LaSH (space group No. 187), at 9 GPa by MACE-MPA-0 (machine-learned potential) -> atomic volume 17 Å³/atom